Calculated properties

We ran DFT-PBEsol on Lu2O2Te (space group P-3m1) (remark: without LO-TO splitting) and found that its highest zone-center phonon is 465 cm-1.
We ran DFT-PBEsol on monoclinic Cu₂HgSnS₂Se₂ (space group C2, no. 5) (remark: without LO-TO splitting) and found that its highest zone-center phonon is 318 cm-1.
When trigonal TaMo₃CN₃ (space group P3m1, no. 156) is calculated with SevenNet-0 (machine-learned potential) (remark: without LO-TO splitting), the highest zone-center phonon is 722 cm-1.
We ran HSE06+D3 on monoclinic NbSe₂Br₂ (space group C2/m, no. 12) (lattice fixed to that of NbSe₂I₂) (remark: without LO-TO splitting) and found that its highest zone-center phonon is 355 cm-1.
We ran DFT-PBEsol on tetragonal ordered Hg₀.₅Zn₀.₅Se (space group P4̄m2, no. 115) (pressure: 3 GPa) (remark: without LO-TO splitting) and found that its highest zone-center phonon is 226 cm-1.
When monoclinic Ba₅SeS₃Te (space group Cm, no. 8) is calculated with DFT-PBEsol (remark: without LO-TO splitting), the highest zone-center phonon is 199 cm-1.
When Rb4MgP2 (space group R-3m) (on the lattice of Rb4CdP2) is calculated with DFT-HSE06 (remark: without LO-TO splitting), the highest zone-center phonon is 474 cm-1.
When tetragonal ordered Sc₀.₅Al₀.₅N (space group P4/mmm, no. 123) ((001) plane strained biaxially by -0.8%) is calculated with DFT-PBEsol (remark: without LO-TO splitting), the highest zone-center phonon is 624 cm-1.
We ran PET-OMat-S+D3(BJ) (machine-learned potential) on rhombohedral In₄PAsSb₂ (space group R3m, no. 160) (remark: without LO-TO splitting) and found that its highest zone-center phonon is 289 cm-1.
When rhombohedral PbSn (space group R3̄m, no. 166) (uniaxially strained by -3% along [11̄00]) is calculated with PET-OMat-S (machine-learned potential) (remark: without LO-TO splitting), the highest zone-center phonon is 157 cm-1.
We ran DFT-PBEsol on rhombohedral Sn₂Ge₂STe₃ (space group R3m, no. 160) (remark: without LO-TO splitting) and found that its highest zone-center phonon is 201 cm-1.
When PbSi3CGe3 (space group Pmm2) is calculated with DFT-HSE06 (remark: without LO-TO splitting), the highest zone-center phonon is 762 cm-1.
We ran DFT-PBEsol on hexagonal BaNiCu (space group P6̄m2, no. 187) (remark: without LO-TO splitting) and found that its highest zone-center phonon is 213 cm-1.
We ran PET-MAD-S 1.6+D3(BJ) (machine-learned potential) on trigonal ordered GaTe₀.₁₂₅Se₀.₈₇₅ (space group P3m1, no. 156) (uniaxially strained by -0.75% along [112̄0]) (remark: without LO-TO splitting) and found that its highest zone-center phonon is 309 cm-1.
We ran PET-MAD-S 1.6+D3(BJ) (machine-learned potential) on trigonal ordered Al₀.₂₅Ga₀.₇₅P (space group P3m1, no. 156) (applied [0001]–[11̄00] shear of +5.4%) (remark: without LO-TO splitting) and found that its highest zone-center phonon is 459 cm-1.
When cubic IrRhIn₂ (space group Fm3̄m, no. 225) is calculated with BEEF-vdW (remark: without LO-TO splitting), the highest zone-center phonon is 162 cm-1.
When triclinic ordered Ga₂Te₁.₅Se₁.₅ (space group P1, no. 1) is calculated with DFT-r2SCAN (remark: without LO-TO splitting), the highest zone-center phonon is 272 cm-1.
When trigonal Ti₆CN₅ (space group P3̄m1, no. 164) is calculated with DFT-HSE06 (remark: without LO-TO splitting), the highest zone-center phonon is 697 cm-1.
We ran PET-OMat-S (machine-learned potential) on tetragonal TaCo₂Al (space group P4/mmm, no. 123) (remark: without LO-TO splitting) and found that its highest zone-center phonon is 336 cm-1.
When trigonal In₅AlAs₃Bi₃ (space group P3m1, no. 156) (uniaxially strained by -2% along [112̄0]) is calculated with PET-OMat-S+D3(BJ) (machine-learned potential) (remark: without LO-TO splitting), the highest zone-center phonon is 340 cm-1.
We ran DFT-r2SCAN on triclinic KLa₂TaS₄O₂ (space group P1̄, no. 2) (remark: without LO-TO splitting) and found that its highest zone-center phonon is 650 cm-1.
When tetragonal lead(II) oxide (space group I4/m, no. 87) (applied [100]–[001] shear of +2.4%) is calculated with rVV10 (remark: without LO-TO splitting), the highest zone-center phonon is 475 cm-1.
When orthorhombic SrSn₄Se₅ (space group Immm, no. 71) (uniaxially strained by -2% along [010]) is calculated with DFT-PBEsol (remark: without LO-TO splitting), the highest zone-center phonon is 205 cm-1.
We ran DFT-r2SCAN on trigonal LiBiH₆ (space group P312, no. 149) (remark: without LO-TO splitting) and found that its highest zone-center phonon is 1556 cm-1.
We ran DFT-HSE06 on tetragonal La₂FeAlO₆ (space group I4/m, no. 87) ((001) plane strained biaxially by -1.5%) (remark: not the ground state; without LO-TO splitting) and found that its highest zone-center phonon is 769 cm-1.
When trigonal Sn₃S₂Se₄ (space group P3m1, no. 156) (under uniaxial strain of +1% in the [0001] direction, other dimensions fixed) is calculated with rVV10 (remark: without LO-TO splitting), the highest zone-center phonon is 290 cm-1.
When triclinic Mg₂Cd₂Se₂TeS (space group P1, no. 1) is calculated with PET-OMat-S+D3(BJ) (machine-learned potential) (remark: without LO-TO splitting), the highest zone-center phonon is 334 cm-1.
We ran DFT-PBEsol on cubic VNi₃Se₄ (space group P4̄3m, no. 215) (remark: without LO-TO splitting) and found that its highest zone-center phonon is 348 cm-1.
When La2Ru2GeSi (space group P4mm) is calculated with DFT-HSE06 (remark: without LO-TO splitting), the highest zone-center phonon is 347 cm-1.
We ran MACE-MPA-0 (machine-learned potential) on tetragonal Cr₂Mn₃Al (space group P4/mmm, no. 123) (under biaxial strain of +3% in the (001) plane, other dimensions fixed) (remark: without LO-TO splitting) and found that its highest zone-center phonon is 248 cm-1.
When monoclinic Sc₂AlN₃ (space group C2/m, no. 12) (lattice fixed to that of Sc₂GaN₃) is calculated with DFT-PBEsol (remark: without LO-TO splitting), the highest zone-center phonon is 706 cm-1.
When orthorhombic Ta₂NbAsN₂ (space group Amm2, no. 38) is calculated with DFT-PBEsol (remark: without LO-TO splitting), the highest zone-center phonon is 513 cm-1.